DFT results

TPSS gives neutral antisite Ti on the Al sublattice in Ti₃Cu₂Al (P4/mmm, tetragonal) (supercell size: 24 atoms, reference: pure elements) (remark: doubtful: it includes the strain energy of another functional's geometry) a ΔE_f of 0.92 eV.
SevenNet-l3i5 (machine-learned potential) predicts that neutral antisite Al on the Co sublattice in Co₂AgAl₃ (P4/mmm, tetragonal) (supercell size: 24 atoms, reference: pure elements) has a ΔE_f of 1.71 eV.
optPBE-vdW gives a neutral S vacancy (next to 2 Sn and 1 W) in a sheet of TaW2SnS8 (36-atom cell, from the pure elements) (remark: doubtful: it includes the strain energy of another functional's geometry) a ΔE_f of 0.91 eV.
r2SCAN+rVV10 predicts that a neutral vacant Sn site in Mg₃Ir₂RhSn₃ (P6̄2m, hexagonal) (supercell size: 27 atoms, reference: pure elements) (remark: doubtful: it includes the strain energy of another functional's geometry) has a ΔE_f of 2.31 eV.
HSE06 gives neutral antisite Ag on the Se sublattice in Y₄AgSeS₂ (P2/m, monoclinic) (supercell size: 32 atoms, reference: pure elements) (remark: doubtful: it includes the strain energy of another functional's geometry) a ΔE_f of 3.58 eV.
MACE-MPA-0+D3(BJ) (machine-learned potential) predicts that a neutral vacant In site (site 4 of 6) in In₆AlAs₂Sb₅ (Cm, monoclinic) (supercell size: 42 atoms, reference: pure elements) has a ΔE_f of 1.27 eV.
PBEsol gives the neutral Kr interstitial in NaZnP (P6₃/mmc, hexagonal) (supercell size: 24 atoms, reference: pure elements) a ΔE_f of 2.69 eV.
PBEsol predicts that neutral antisite Au on the Zn sublattice in Zr₂AuZn (P4/mmm, tetragonal) (supercell size: 32 atoms, reference: pure elements) has a ΔE_f of -0.42 eV.
r2SCAN predicts that a neutral S vacancy (site 3 of 6) in a sheet of TaSn3S6Se2 (36-atom cell, from the pure elements) has a ΔE_f of 1.91 eV.
vdW-DF2 predicts that a neutral In vacancy (site 2 of 5) in In5Ga2P4As3 (Cm) (42-atom cell, from the pure elements) (remark: doubtful: it includes the strain energy of another functional's geometry) has a ΔE_f of 1.70 eV.
MACE-MPA-0 (machine-learned potential) gives neutral antisite Te on the Ti sublattice (7-fold site) in Ti₂Te₃ (R3̄, rhombohedral) (supercell of 30 atoms, under tellurium-rich conditions) a ΔE_f of 1.23 eV.
r2SCAN gives a neutral vacant Y site in Y₂Sc₄Ge₃O₂ (I4/mmm, tetragonal) (supercell size: 33 atoms, reference: pure elements) a ΔE_f of 3.28 eV.
HSE06 gives a neutral N interstitial in Al₅N₄P (I4̄m2, tetragonal) (supercell size: 50 atoms, reference: pure elements) (remark: doubtful: it includes the strain energy of another functional's geometry) a ΔE_f of 0.13 eV.
SevenNet-l3i5 (machine-learned potential) gives a neutral Sm vacancy in SmSF (P4/nmm) (24-atom cell, from the pure elements) a ΔE_f of 8.90 eV.
PBEsol gives the neutral He interstitial in SrCuP (P6̄m2, hexagonal) (supercell size: 24 atoms, reference: pure elements) a ΔE_f of 0.97 eV.
r2SCAN gives neutral antisite N on the C sublattice in Ti₄Si₂CN (P3̄m1, trigonal) (supercell size: 32 atoms, reference: pure elements) a ΔE_f of -1.89 eV.